According to r2SCAN+rVV10, Cl2 on C-type (bixbyite) In2O3(111) after fluorination to 3.4 bridging F per square nanometre (molecularly adsorbed at 0.56 per nm²) has a net Bader charge of the adsorbate of -0.01 e and a vacuum level shift upon adsorption of -0.11 eV.
According to r2SCAN+rVV10, TaCl5 adsorbed on fluorinated monoclinic ZrO2(-111), with 18.0 F per nm² (coverage 0.75 per nm², intact) (remark: the surface is metastable, as it has a lower form; a bond of the surface opens) has a net Bader charge of the adsorbate of 0.10 e and a vacuum level shift upon adsorption of -0.38 eV.
At the r2SCAN+rVV10 level, Cl2 adsorbed on Ge(100)-(2×1), with one OH and one H on each dimer, and every OH on the same side of the row (coverage 0.78 per nm², intact) (remark: at best metastable, as a reacted form is lower in r2SCAN+rVV10) shows a net Bader charge of the adsorbate of -0.12 e and a vacuum level shift upon adsorption of 0.23 eV.
According to rev-vdW-DF2, atomic P adsorbed on Si-terminated Mo5Si3(110) has a net Bader charge of the adsorbate of -0.68 e, a Δφ on adsorption at 1.01 nm² per adsorbate of 0.09 eV and a harmonic ν_max of the adsorbate of 343 cm^-1.
At the r2SCAN+rVV10 level, adsorbed SiH2I2 on bare Cu(100) (molecularly adsorbed at 0.99 per nm²) (remark: at best metastable, as a reacted form is lower in r2SCAN+rVV10) shows a net Bader charge of the adsorbate of -0.24 e and a work function change upon adsorption of -0.17 eV.
According to rev-vdW-DF2, surface-bound Ni(CH2CHCH2)(CH2CHCH) on aluminum-terminated NiAl(100) has a net Bader charge of the adsorbate of -3.91 e, a Δφ on adsorption at 1.0 nm² per adsorbate of -0.18 eV and a harmonic ν_max of the adsorbate of 3024 cm^-1.
According to rev-vdW-DF2, COOH adsorbed on Ru(0001) precovered with 3.1 Me-amd per nm² (1.59 nm² cell, Me-amd: N,N'-dimethylacetamidinate) has a net Bader charge of the adsorbate of -0.53 e, an adsorption-induced work function change of 0.14 eV and a harmonic ν_max of the adsorbate of 3472 cm^-1.
At the rev-vdW-DF2 level, SiIOC(CH3)(CHC(CH3)(O)) adsorbed on Ni/Si-terminated NiSi(010) (axes b < a < c) shows a net Bader charge of the adsorbate of -1.84 e, a Δφ on adsorption at 1.16 nm² per adsorbate of -0.40 eV and a harmonic ν_max of the adsorbate of 3034 cm^-1.
At the rev-vdW-DF2 level, SiHI2 adsorbed on Si-terminated MnP-type RhSi(011) (axes b < a < c) precovered with 8.8 Cl per nm² (1.58 nm² cell) shows a net Bader charge of the adsorbate of 0.66 e, an adsorption-induced work function change of -0.41 eV and a harmonic ν_max of the adsorbate of 1673 cm^-1.
According to r2SCAN+rVV10, Si2H6 on the clean rutile TiO2(110) surface (molecularly adsorbed at 0.87 per nm²) (remark: at best metastable, as a reacted form is lower in r2SCAN+rVV10; some Bader basins are ill defined) has a net Bader charge of the adsorbate of 0.07 e.
According to rev-vdW-DF2, Sc(Me-amd)Cp2 adsorbed on Al/Sc-terminated Al3Sc(111) precovered with 6.9 H per nm² (2.03 nm² cell, Me-amd: N,N'-dimethylacetamidinate) (remark: the search may have missed a lower arrangement of the layer) has a net Bader charge of the adsorbate of -0.07 e, an adsorption-induced work function change of -0.35 eV and a harmonic ν_max of the adsorbate of 3151 cm^-1.
At the rev-vdW-DF2 level, NH3 on F-precovered Ir(211) (14.6 F/nm²) (slab area 1.09 × 10⁻¹⁴ cm² per cell) (remark: the layer has a lower arrangement that the search missed) shows a net Bader charge of the adsorbate of 0.40 e, an adsorption-induced work function change of -0.01 eV and a harmonic ν_max of the adsorbate of 3360 cm^-1.
According to r2SCAN+rVV10, W(NtBu)2(NMe2)2 adsorbed on bare Ti(0001) (molecularly adsorbed at 0.64 per nm²) (remark: partly dissociated, with a bond stretched by over 18%; the slab's magnetism is unchecked; the slab's magnetism is probably much exaggerated; at best metastable, as a reacted form is lower in r2SCAN+rVV10; some Bader basins are ill defined) has a net Bader charge of the adsorbate of -3.22 e.
At the rev-vdW-DF2 level, adsorbed SiH3SiH2 on Si-terminated NbSi2(10-12) carrying 16.9 pre-adsorbed Nb per nm² (slab area 1.53 × 10⁻¹⁴ cm² per cell) (remark: the surface itself rearranges; the layer rearranges into a lower form than its reference; an adsorbed state may be short-lived; the layer is metastable) shows a net Bader charge of the adsorbate of -0.91 e, an adsorption-induced work function change of 0.06 eV and a harmonic ν_max of the adsorbate of 2152 cm^-1.
According to rev-vdW-DF2, adsorbed HI on Al-terminated Al3Ti(110) carrying 6.4 pre-adsorbed I per nm² (slab area 1.4 × 10⁻¹⁴ cm² per cell) (remark: the layer has a lower arrangement that the search missed) has a net Bader charge of the adsorbate of -0.04 e, an adsorption-induced work function change of 0.12 eV and a harmonic ν_max of the adsorbate of 1971 cm^-1.
At the rev-vdW-DF2 level, atomic O adsorbed on Si-terminated tetragonal MoSi2(112) precovered with 9.7 CO per nm² (slab area 1.24 × 10⁻¹⁴ cm² per cell) (remark: the surface itself rearranges; an adsorbed state may be short-lived; the layer has a lower arrangement that the search missed; may include a further rebuilding of the surface) shows a net Bader charge of the adsorbate of -1.59 e, an adsorption-induced work function change of -0.24 eV and a harmonic ν_max of the adsorbate of 592 cm^-1.
At the rev-vdW-DF2 level, TaCl5 adsorbed on Si-terminated TaSi2(10-12) precovered with 13.8 H per nm² (1.53 nm² cell) shows a net Bader charge of the adsorbate of -0.17 e, an adsorption-induced work function change of 0.47 eV and a harmonic ν_max of the adsorbate of 384 cm^-1.
According to rev-vdW-DF2, SiH3Cl on Si-terminated tetragonal WSi2(112) in the presence of preadsorbed chlorine (8.0 × 10¹⁴ atoms/cm²) (slab area 1.24 × 10⁻¹⁴ cm² per cell) (remark: the surface itself rearranges; the layer has a lower arrangement that the search missed; may include a further rebuilding of the surface) has a net Bader charge of the adsorbate of 0.00 e, an adsorption-induced work function change of -0.18 eV and a harmonic ν_max of the adsorbate of 2194 cm^-1.
At the rev-vdW-DF2 level, the CH3CH(CH3)OH adsorbate on Rh(111) precovered with acetylacetonate (acac) at an areal density of 1.9 nm⁻² (1.57 nm² cell, acac: acetylacetonate) shows a net Bader charge of the adsorbate of 0.08 e, an adsorption-induced work function change of -0.30 eV and a harmonic ν_max of the adsorbate of 3017 cm^-1.
At the rev-vdW-DF2 level, HfH(cyclo[CCHCHCHCH])Cp adsorbed on Hf/N-terminated HfN(100) shows a net Bader charge of the adsorbate of -0.70 e, a Δφ on adsorption at 1.54 nm² per adsorbate of 0.03 eV and a harmonic ν_max of the adsorbate of 3163 cm^-1.
According to rev-vdW-DF2, Cl(ads) on Mo3Si(110) (Si termination, PF3 precoverage 3.7 nm⁻²) (slab area 1.35 × 10⁻¹⁴ cm² per cell) has a net Bader charge of the adsorbate of -0.63 e, an adsorption-induced work function change of 0.02 eV and a harmonic ν_max of the adsorbate of 249 cm^-1.
At the rev-vdW-DF2 level, HI adsorbed on the Mo(110) surface with 2.3 preadsorbed EtCp ligands per nm² (slab area 1.75 × 10⁻¹⁴ cm² per cell) (remark: an adsorbed state may be short-lived; only a state on top of the layer, and a chemisorbed one may have been missed) shows a net Bader charge of the adsorbate of -0.01 e, an adsorption-induced work function change of 0.11 eV and a harmonic ν_max of the adsorbate of 2107 cm^-1.
At the rev-vdW-DF2 level, N(CH3)2(ads) on Pt(111) shows a net Bader charge of the adsorbate of -0.03 e, a Δφ on adsorption at 1.29 nm² per adsorbate of -0.86 eV and a harmonic ν_max of the adsorbate of 2988 cm^-1.
At the rev-vdW-DF2 level, CoCl adsorbed on Si-terminated CoSi2(111) precovered with 6.3 I per nm² (1.12 nm² cell) (remark: the layer has a lower arrangement that the search missed) shows a net Bader charge of the adsorbate of -0.67 e, an adsorption-induced work function change of 0.30 eV and a harmonic ν_max of the adsorbate of 277 cm^-1.
At the rev-vdW-DF2 level, atomic O adsorbed on Ru/Si-terminated CsCl-type RuSi(110) precovered with 6.2 CO per nm² (0.97 nm² cell) shows a net Bader charge of the adsorbate of -1.50 e, an adsorption-induced work function change of 0.06 eV and a harmonic ν_max of the adsorbate of 505 cm^-1.
At the rev-vdW-DF2 level, AlCl on Al/Rh-terminated RhAl(110) in the presence of preadsorbed Al(CH3) (5.9 × 10¹⁴ cm⁻²) (slab area 1.01 × 10⁻¹⁴ cm² per cell) shows a net Bader charge of the adsorbate of 0.89 e, an adsorption-induced work function change of 0.10 eV and a harmonic ν_max of the adsorbate of 475 cm^-1.
According to rev-vdW-DF2, the Al(CH3CH(CH2)CH3)2 surface species on the Al-terminated (10-11) facet of Ni2Al3 has a net Bader charge of the adsorbate of -0.45 e, a Δφ on adsorption at 1.21 nm² per adsorbate of -0.22 eV and a harmonic ν_max of the adsorbate of 2997 cm^-1.
At the rev-vdW-DF2 level, SiH3 adsorbed on the Co/Si-terminated (100) surface of CoSi precovered with 1.3 iPr-amd per nm² (1.56 nm² cell, iPr-amd: N,N'-diisopropylacetamidinate) shows a net Bader charge of the adsorbate of -0.02 e, an adsorption-induced work function change of 0.04 eV and a harmonic ν_max of the adsorbate of 2044 cm^-1.
According to r2SCAN+rVV10, HfCp(NMe2)3 adsorbed on GaN(0001), with OH on three in four of the top Ga atoms and H2O on the rest (coverage 0.95 per nm², intact) (remark: the slab has an unscreened polarization field; the surface is metastable, as it has a lower form) has a net Bader charge of the adsorbate of 0.04 e and a vacuum level shift upon adsorption of -0.23 eV.
According to rev-vdW-DF2, Ti(CH3NCH2)(N(CH3)2)3 adsorbed on the (0001) surface of Ti5Si3 terminated by both Si and Ti (remark: the program warned about an electronic state; some starts fell apart, so it may be short-lived) has a net Bader charge of the adsorbate of -0.80 e, a Δφ on adsorption at 1.44 nm² per adsorbate of -1.06 eV and a harmonic ν_max of the adsorbate of 3065 cm^-1.
According to r2SCAN+rVV10, CH3 adsorbed on Si(111), with one H on each top Si atom (coverage 0.87 per nm², intact) (remark: at best metastable, as a reacted form is lower in r2SCAN+rVV10; a bond of the surface opens; some Bader basins are ill defined) has a net Bader charge of the adsorbate of -0.67 e.
At the rev-vdW-DF2 level, SiH2I adsorbed on the Si-terminated C54-TiSi2(111) surface precovered with 8.8 Si atoms/nm² (slab area 1.36 × 10⁻¹⁴ cm² per cell) shows a net Bader charge of the adsorbate of 0.08 e, an adsorption-induced work function change of -0.13 eV and a harmonic ν_max of the adsorbate of 2162 cm^-1.